First-principles data

formula & space group & method & result \\
\hline
LaSc5Ru6 & Immm & r²SCAN & resistivity–mean free path product along the worst axis 21.5 ×10⁻¹⁶ Ω m² \\
Nb5Ru6Cu & Immm, No. 71 & r²SCAN & resistivity–mean free path product along the worst axis 24.3 ×10⁻¹⁶ Ω m² \\
LiTaH4 & P4/mmm, No. 123 & r²SCAN & resistivity–mean free path product along the worst axis 188 ×10⁻¹⁶ Ω m² \\
Ti5VMn6 & Immm, No. 71 & r²SCAN & resistivity–mean free path product along the worst axis 12.3 ×10⁻¹⁶ Ω m²; spin polarisation of the current -22 % \\
La4HfN5 & I4, No. 79 & r²SCAN & resistivity–mean free path product along the worst axis 40.4 ×10⁻¹⁶ Ω m² \\
Li2Sr3 & P42/mnm, No. 136 & r²SCAN & resistivity–mean free path product along the worst axis 34.8 ×10⁻¹⁶ Ω m² \\
Eu2MgNpO6 & C2/m, No. 12 & r2SCAN+U & resistivity–mean free path product along the worst axis 91.6 ×10⁻¹⁶ Ω m²; spin polarisation of the current 100 % \\
Y2Ti4Cu3N3 & C2/c & r²SCAN & resistivity–mean free path product along the worst axis 39.2 ×10⁻¹⁶ Ω m² \\
Ce3Cu4Ge4 & Immm, No. 71 & r²SCAN & resistivity–mean free path product along the worst axis 58.0 ×10⁻¹⁶ Ω m² \\
BaMg6Ga4 & P-6m2, No. 187 & r²SCAN & resistivity–mean free path product along the worst axis 29.1 ×10⁻¹⁶ Ω m² \\
Ti2Pd3Au6 & C2/m, No. 12 & r²SCAN & resistivity–mean free path product along the worst axis 28.1 ×10⁻¹⁶ Ω m² \\
HfZrTi2N4 & P2/m, No. 10 & r²SCAN & resistivity–mean free path product along the worst axis 8.16 ×10⁻¹⁶ Ω m² \\
Ba2Ag4Sn3Ge & P-4m2 & r²SCAN & resistivity–mean free path product along the worst axis 31.7 ×10⁻¹⁶ Ω m² \\
PuRhPdAu & Pmmm & r²SCAN & resistivity–mean free path product along the worst axis 37.6 ×10⁻¹⁶ Ω m² \\
Ca2YPd2 & P4/mbm, No. 127 & r²SCAN & resistivity–mean free path product along the worst axis 25.3 ×10⁻¹⁶ Ω m² \\
BaMg2In3 & Cmcm & r²SCAN & resistivity–mean free path product along the worst axis 29.1 ×10⁻¹⁶ Ω m² \\
Ta4W3Ir & Pmmm, No. 47 & r²SCAN & resistivity–mean free path product along the worst axis 12.5 ×10⁻¹⁶ Ω m² \\
Sr3BiO6 & R-3, No. 148 & r²SCAN & resistivity–mean free path product along the worst axis 101 ×10⁻¹⁶ Ω m²; spin polarisation of the current -100 % \\
Zr2ZnN & Cmcm & r²SCAN & resistivity–mean free path product along the worst axis 36.9 ×10⁻¹⁶ Ω m² \\
Ba2Pd3Bi5 & Ibam, No. 72 & r2SCAN+rVV10 & resistivity–mean free path product along the worst axis 55.0 ×10⁻¹⁶ Ω m² \\
Ni3Pt & I4/mmm, No. 139 & r²SCAN & resistivity–mean free path product along the worst axis 6.84 ×10⁻¹⁶ Ω m²; spin polarisation of the current 11 % \\
Ca2Rh2Zn3 & C2/m, No. 12 & r²SCAN & resistivity–mean free path product along the worst axis 22.1 ×10⁻¹⁶ Ω m² \\
CrCo5 & C2/m & r²SCAN & resistivity–mean free path product along the worst axis 9.29 ×10⁻¹⁶ Ω m²; spin polarisation of the current 0.0 % \\
W2N3 & P63/mmc, No. 194 & r2SCAN+rVV10 & resistivity–mean free path product along the worst axis 39.8 ×10⁻¹⁶ Ω m² \\
SrAuAl & P63/mmc & r²SCAN & resistivity–mean free path product along the worst axis 13.8 ×10⁻¹⁶ Ω m² \\
Hf2Pd3In & Cmmm, No. 65 & r²SCAN & resistivity–mean free path product along the worst axis 34.4 ×10⁻¹⁶ Ω m² \\
La3Pd2CuIn3 & P-62m, No. 189 & r²SCAN & resistivity–mean free path product along the worst axis 32.7 ×10⁻¹⁶ Ω m² \\
VWC & P3m1, No. 156 & r²SCAN & resistivity–mean free path product along the worst axis 10.0 ×10⁻¹⁶ Ω m² \\
MgZr2Ir2 & P4/mbm, No. 127 & r²SCAN & resistivity–mean free path product along the worst axis 16.7 ×10⁻¹⁶ Ω m² \\
Y6InGa2 & Immm, No. 71 & r²SCAN & resistivity–mean free path product along the worst axis 90.6 ×10⁻¹⁶ Ω m² \\
CaLaPd10 & Pmmm, No. 47 & r²SCAN & resistivity–mean free path product along the worst axis 16.8 ×10⁻¹⁶ Ω m² \\
Hf4Ni2Al5 & P2/m, No. 10 & r²SCAN & resistivity–mean free path product along the worst axis 29.8 ×10⁻¹⁶ Ω m² \\